Simulation summary

In₄P₃N in P4̄3m, No. 215 by SCAN (remark: doubtful: it includes the strain energy of another functional's geometry) → energy relative to the composition-weighted average of InP and InN in their F4̄3m forms 106.2 meV atom⁻¹